DFT results

Crystal  Symmetry  System  Method  Volume [Å³/atom]
HgGeBi2  #122  -  PBEsol  34.5
ordered Zn0.5Cd0.5Se  #160  (2,2) superlattice  PBEsol  25.2